## orthorhombic AlAsBiIn (Pmmn), on the lattice of InAlAsSb
r2SCAN-L results
density of states within about 0.2 eV of the Fermi level: 0.350 states/eV per atom

## orthorhombic Br4Cu2KLi (I222), +0.5% uniaxial strain along [010]
CHGNet 0.3.0 (machine-learned potential) results
remark: without LO-TO splitting
top optical phonon: 285 cm-1

## rhombohedral O6SeTe (R-3), +1.2% uniaxial strain along [0001]
G0W0+BSE results
refractive index at 589 nm with excitons: 2.351

## hexagonal CaIn2Ni3 (P6/mmm)
r²SCAN results
energy of formation: -0.19 eV/atom

## tetragonal CsLiTe2Zn (I-4m2)
r²SCAN results
mean electron mass: 0.22 m_e

## trigonal dicalcium nitride hydride (Ca2NH) (P-3m1)
PBEsol results
remark: without LO-TO splitting
top optical phonon: 757 cm-1

## tetragonal AsBi2GaIn2 (I-4m2)
PBEsol results
lowest optical phonon at the zone centre (negative if imaginary): 26.21 cm⁻¹

## Ca4AgAs (P2/m)
HSE06+D3(BJ) results
remark: without LO-TO splitting
top optical phonon: 207 cm-1

## orthorhombic MnW3 (Cmmm)
HSE03 results
net moment: 0.82 μB/atom

## hexagonal NScSnTi (P63mc)
MS2 results
density of states within about 0.2 eV of the Fermi level: 0.477 states/eV per atom

## tetragonal CdCo2Pt8Zn (I4/mmm), at 15 GPa
MVS results
net moment: 0.50 μB/atom

## orthorhombic Ga3In2N5 (Imm2)
r²SCAN results
lowest optical phonon at the zone centre (negative if imaginary): 92.86 cm⁻¹

## monoclinic PtSTe3Ti (Pm)
HSE06+D3(BJ) results
lowest optical phonon at the zone centre (negative if imaginary): 84.66 cm⁻¹

## trigonal CdCsLiS2 (P3m1)
PET-MAD-S 1.6 (machine-learned potential) results
lowest optical phonon at the zone centre (negative if imaginary): 56.28 cm⁻¹

## cubic CaGa4O8Zn (F-43m)
PBEsol results
mean electronic relative permittivity: 4.138
mean lattice thermal conductivity at 300 K: 7.277 W/(m K)
mean lattice thermal conductivity at 300 K with a single isotope of each element: 7.314 W/(m K)
long-wavelength refractive index (mean over directions): 2.034
birefringence (extraordinary less ordinary index): 0.000

## monoclinic S2Se4Sn2Ti (C2/m)
rVV10 results
density of states within about 0.4 eV of the Fermi level: 0.316 states/eV per atom
shear modulus (Hill average): 16.46 GPa
Young's modulus (Hill average): 42.78 GPa
Poisson's ratio (Hill average): 0.299